Formula	Space group	Case	Functional	Remark	Result
Pt5ZnAs	P4/mmm	(001) surface	r2SCAN+rVV10	-	surface energy per unit area 1.5 J/m^2
Pd2BiSe	P-6m2	-	r2SCAN+rVV10	-	V/N 20 Å3/atom
orthorhombic La$_{2}$RhSi	Amm2, no. 38	-	r2SCAN+rVV10	-	formation energy per atom -0.8 eV per atom
tetragonal KCuTe$_{2}$	P4/nmm, no. 129	-	r2SCAN+rVV10	-	elongation of the crystal's equilibrium form 1; flatness of the equilibrium crystal shape 1; area fraction of the dominant facet family in the Wulff shape 25 %; area-averaged γ of the equilibrium crystal shape (ECS) 0.375 J/m^2; E$_{form}$ (5 nm NP) -0.481 eV per atom; Wulff shape sphericity Ψ 0.96
monoclinic Ta$_{2}$NbS$_{6}$	C2/m, no. 12	(20-1) surface	r2SCAN+D4	-	WF 5.5 eV
β-TaON	-	neutral nitrogen vacancy (VN), at the N-rich extreme	DFT (r2SCAN)	-	defect formation enthalpy ΔH$_{f}$ 3.0 eV
monoclinic Ti$_{2}$VO$_{5}$	C2/c, no. 15	-	DFT (r2SCAN)	-	density ρ 4.46 g cm⁻³; energy relative to competing phases 5 meV/atom; cohesion energy 6.64 eV per atom
cubic ZnMn$_{2}$Se$_{4}$	Fd-3m, no. 227	-	DFT (r2SCAN)	-	incompressibility 68 GPa
C15 HfW$_{2}$	-	(311) surface	DFT (r2SCAN)	on (311), with the saddle 0.87 eV below the gas	r2SCAN E$_{act}$ for surface dissociation of H$_{2}$O (gas-phase initial state) 0.00 eV
alpha-Fe$_{6}$Ga$_{5}$	-	-	DFT (r2SCAN)	-	incompressibility 136 GPa
hexagonal Sc$_{6}$CdTe$_{2}$	P-62m, no. 189	-	r2SCAN+rVV10	-	G 44 GPa; Young's modulus E 111 GPa
Bi2GaSe4	R-3m	-	optB88-vdW	-	magnetic moment 0.0 μB/atom
rhombohedral HfSi$_{6}$Te$_{8}$	R-3, no. 148	-	r2SCAN+rVV10	-	incompressibility 23 GPa
rhombohedral Sc$_{3}$MoO$_{6}$	R-3, no. 148	-	DFT (r2SCAN)	-	magnetic moment 0.0 μB/atom
tetragonal NiRh$_{3}$Zn$_{4}$	P4/mmm, no. 123	(110) surface	RPBE	on (110), O next to Ni, H to Rh	RPBE activation energy for H$_{2}$O dissociation from the gas phase 0.72 eV; dissociation barrier of adsorbed H$_{2}$O (RPBE) 0.81 eV; RPBE transition-state energy for H$_{2}$O dissociation 0.719 eV
hexagonal LiBaSb	P6$_{3}$/mmc, no. 194	(10-11) surface	DFT (r2SCAN)	perhaps lowered by a distortion	surface energy per unit area 0.6 J/m^2
monoclinic TaMoS$_{4}$	Pm, no. 6	(001) surface	r2SCAN+D4	-	surface energy per unit area 0.2 J/m^2
PbSb2O6-type CaSb$_{2}$O$_{6}$	P-31m, no. 162	-	hybrid DFT (HSE06)	-	calculated minimum vertical gap between the valence and conduction bands 5.12 eV
tetragonal FeCo$_{3}$Al$_{2}$	P4/mmm, no. 123	(102) surface	DFT (r2SCAN)	-	surface energy per unit area 2.6 J/m^2
orthorhombic Ti$_{2}$PtN	Cmcm, no. 63	single sulfur impurity atom	DFT (r2SCAN)	-	heat of solution of sulfur on the nitrogen sublattice -0.50 eV; ΔH$_{sol}$(S on N site) at saturation 1.86 eV; volume change per S atom substituting for N 10.8 Å³
tetragonal MgHg$_{4}$Te$_{5}$	I-4m2, no. 119	-	r2SCAN+rVV10	-	formation energy per atom -0.3 eV per atom
triclinic CuCd$_{16}$Sn$_{15}$As$_{24}$P$_{8}$	P1, no. 1	-	r2SCAN+rVV10	-	density ρ 5.49 g cm⁻³; energy relative to competing phases 33 meV/atom; cohesion energy 2.94 eV per atom; density of states at the Fermi energy 0.23 per eV per atom
cubic Cd$_{3}$ZnS$_{4}$	P-43m, no. 215	-	DFT (r2SCAN)	-	V/N 24 Å3/atom
Cu3VTe2Se2	Cmm2	(110) surface	r2SCAN+rVV10	may be polar	surface energy per unit area 0.7 J/m^2